{"formula": "MoMnFe", "sg": "P4122", "case": "(201) surface", "xc": "r²SCAN", "surface energy per unit area [J m-2]": 2.43}
{"formula": "La-Pd compound LaPd5", "sg": "P6/mmm", "case": "(0001) facet", "xc": "r²SCAN", "surface energy per unit area [J m-2]": 1.52}
{"formula": "Pb4OSe3", "sg": "Pm-3m", "case": "(221) facet", "xc": "r2SCAN+rVV10", "remark": "perhaps lowered by a distortion", "surface energy per unit area [J m-2]": 0.23}
{"formula": "Heusler Ni2NbSn", "case": "(110) facet, no spin", "xc": "r²SCAN", "surface energy per unit area [J m-2]": 1.45}
{"formula": "calcium titanium nitride (CaTiN2)", "sg": "Pmmn", "case": "(011) facet", "xc": "r²SCAN", "surface energy per unit area [J m-2]": 1.35}
{"formula": "hafnium copper silicide (HfCuSi)", "sg": "Pnma", "case": "(101) facet", "xc": "r²SCAN", "surface energy per unit area [J m-2]": 2.10}
{"formula": "Rb-Cd-In-Bi compound RbCdInBi2", "sg": "P2/m", "case": "(11-2) facet", "xc": "r2SCAN+rVV10", "surface energy per unit area [J m-2]": 0.36}
{"formula": "C14 HfFe2", "case": "(21-30) facet", "xc": "r²SCAN", "surface energy per unit area [J m-2]": 2.68}
{"formula": "Sc2RhIr11Sn2B2", "sg": "P4/mmm", "case": "(102) facet", "xc": "r²SCAN", "surface energy per unit area [J m-2]": 2.26}
{"formula": "potassium silver cadmium fluoride (K2Ag4CdF16)", "sg": "P422", "case": "(100) facet", "xc": "r²SCAN", "remark": "may be polar", "surface energy per unit area [J m-2]": 0.35}
{"formula": "vanadium selenide (V3Se4)", "sg": "P63/m", "case": "(30-31) facet", "xc": "r²SCAN", "surface energy per unit area [J m-2]": 0.64}
{"formula": "YVO4", "sg": "P4/nbm", "case": "(100) surface", "xc": "r²SCAN", "surface energy per unit area [J m-2]": 0.60}
{"formula": "lithium cadmium tin telluride (Li2CdSnTe4)", "sg": "Pmn21", "case": "(010) facet", "xc": "r2SCAN+rVV10", "surface energy per unit area [J m-2]": 0.24}
{"formula": "cesium magnesium germanide (Cs2MgGe4)", "sg": "Cmcm", "case": "(010) facet", "xc": "r²SCAN", "surface energy per unit area [J m-2]": 0.16}
{"formula": "sodium titanium oxide (Na8TiO6)", "sg": "I-4", "case": "(001) facet", "xc": "r²SCAN", "remark": "perhaps lowered by a distortion", "surface energy per unit area [J m-2]": 0.48}
{"formula": "ordered Ta0.25Nb0.75Mn2Sn", "sg": "Pm-3m", "case": "(110) facet", "xc": "GGA-PBEsol", "surface energy per unit area [J m-2]": 1.93}
{"formula": "Sc-Zr-Nb-Fe compound ScZr2NbFe8", "sg": "P3m1", "case": "(10-12) facet", "xc": "r2SCAN+rVV10", "surface energy per unit area [J m-2]": 2.73}
{"formula": "Ca-Au-Bi compound CaAuBi", "sg": "P63/mmc", "case": "(10-12) facet", "xc": "r2SCAN+rVV10", "surface energy per unit area [J m-2]": 0.53}
{"formula": "Li2Mn2GaTe5", "sg": "P1", "case": "(1-11) surface", "xc": "r²SCAN", "surface energy per unit area [J m-2]": 0.35}
{"formula": "Cr-Zn compound Cr2Zn", "sg": "P-3m1", "case": "(21-30) facet", "xc": "r²SCAN", "surface energy per unit area [J m-2]": 1.74}
{"formula": "As4Te4", "sg": "P21/c", "case": "(010) facet", "xc": "r2SCAN+rVV10", "surface energy per unit area [J m-2]": 0.22}
{"formula": "C12H8N4S2", "sg": "P21/c", "case": "(110) facet", "xc": "r2SCAN+rVV10", "surface energy per unit area [J m-2]": 0.16}
{"formula": "IrAlSi", "sg": "Pnma", "case": "(301) surface", "xc": "r²SCAN", "surface energy per unit area [J m-2]": 1.16}
{"formula": "Ge6As2Te9", "sg": "R3m", "case": "(0001) facet", "xc": "r2SCAN+rVV10", "surface energy per unit area [J m-2]": 0.18}